DFT results

## monoclinic ZrO2, nearest-neighbor Nb_Zr–N_O pair, defect charge 0, O site with CN = 4, C1 point symmetry
r2SCAN results
N–Nb bond length at the defect: 1.947 Å
total magnetic moment (spin contribution): 0 μB